{"compound": "Mo2SiZr2", "space_group": "C2/m, no. 12", "method": "r²SCAN", "volume per atom [Å³ per atom]": 17.8}
{"compound": "CdAl3Sb5", "space_group": "P-4", "method": "r2SCAN+rVV10", "formation energy [eV per atom]": -0.13}
{"compound": "Al4LaRhSi2Y", "space_group": "P4/nmm, no. 129", "method": "r²SCAN", "volume per atom [Å³ per atom]": 19.5}
{"compound": "ScOsO4", "space_group": "P-421m", "method": "r²SCAN", "bulk elastic modulus [GPa]": 225}
{"compound": "Ge13Si4", "space_group": "Fd-3m, no. 227", "system": "spin polarisation off", "method": "r²SCAN", "calculated Eg [eV]": 1.21}
{"compound": "GeRu3Sc", "space_group": "P-6, no. 174", "method": "r²SCAN", "D_calc [g/cm³]": 9.05, "ΔE vs. competing phases [meV per atom]": 115, "cohesive energy (E_coh) [eV per atom]": 5.75, "density of states at the Fermi energy [per eV per atom]": 0.55}
{"compound": "SiTi2Zn3", "space_group": "Pmc2_1, no. 26", "method": "r²SCAN", "magnetization M [μB per atom]": 0.00}
{"compound": "Cu2O3Sr", "space_group": "Cmmm, no. 65", "method": "a test of r2SCAN+U's magnetic order (no splitting calculated)", "remark": "not an altermagnet", "average altermagnetic spin splitting (HSE06) [eV]": 0.000}
{"compound": "MnN3Sr2", "space_group": "Cmcm, no. 63", "method": "r²SCAN", "D_calc [g/cm³]": 4.66, "ΔE vs. competing phases [meV per atom]": 93, "cohesive energy (E_coh) [eV per atom]": 4.36}
{"compound": "LiScSi", "space_group": "F-43m, no. 216", "method": "r²SCAN", "D_calc [g/cm³]": 2.15, "ΔE vs. competing phases [meV per atom]": 162, "cohesive energy (E_coh) [eV per atom]": 3.87}
{"compound": "GeScW2", "space_group": "P-1, no. 2", "method": "r²SCAN", "formation energy [eV per atom]": -0.37}
{"compound": "Al2Br8Fe", "space_group": "C2/m, no. 12", "method": "r2SCAN+U+rVV10", "formation energy [eV per atom]": -1.13}
{"compound": "BiFeO3", "space_group": "R-3, no. 148", "method": "HSE", "calculated Eg [eV]": 4.12}
{"compound": "zinc-blende HgSe", "space_group": "F-43m, no. 216", "system": "start: r²SCAN", "method": "G0W0's levels and their symmetry (from r2SCAN, with HSE06's spin-orbit coupling)", "G0W0 class margin [eV]": 0.33, "signed inversion gap at the G0W0 level (negative when bands are inverted) [eV]": -0.52}
{"compound": "Be3WMo2N6", "space_group": "P3m1", "method": "AFQMC on cohesion (against r2SCAN)", "cohesive energy correction ΔE_coh from AFQMC [eV per atom]": 0.17}
{"compound": "BiF6KTl", "space_group": "P31c, no. 159", "method": "r²SCAN", "shear modulus μ [GPa]": 21, "tensile modulus [GPa]": 54}
{"compound": "AlMo4N5", "space_group": "R3m, no. 160", "method": "r²SCAN", "volume per atom [Å³ per atom]": 9.7}
{"compound": "Ga2O6SnV", "space_group": "R3, no. 146", "method": "r2SCAN+U", "remark": "the magnetic order is undecided", "max. atomic moment [μ_B]": 2.20, "magnetisation μ0M [T]": 0.00, "absolute value of the spin polarization at EF [%]": 0.00, "lowest energy among non-FM spin configurations, referenced to FM [meV per magnetic atom]": -3}
{"compound": "B2Mg3N4", "space_group": "P2/c, no. 13", "method": "r²SCAN", "formation energy [eV per atom]": -1.08}
{"compound": "CrHf3N5", "space_group": "Cmc21", "method": "r²SCAN", "formation energy [eV per atom]": -1.60}
{"compound": "BaSrCa2Si2", "space_group": "Pmn21", "system": "(021) surface", "method": "r²SCAN", "surface energy per unit area [J/m^2]": 0.72}
{"compound": "O5V2", "space_group": "Imm2, no. 44", "system": "(010) slab", "method": "r²SCAN", "surface energy per unit area [J/m^2]": 0.33}
{"compound": "AlBaNiSi2", "space_group": "R-3m, no. 166", "method": "r²SCAN", "D_calc [g/cm³]": 4.50, "ΔE vs. competing phases [meV per atom]": 92, "cohesive energy (E_coh) [eV per atom]": 4.38, "density of states at the Fermi energy [per eV per atom]": 0.40}
{"compound": "N5ScTi4", "space_group": "C2/m, no. 12", "method": "r²SCAN", "D_calc [g/cm³]": 5.11, "cohesive energy (E_coh) [eV per atom]": 6.59, "density of states at the Fermi energy [per eV per atom]": 0.314}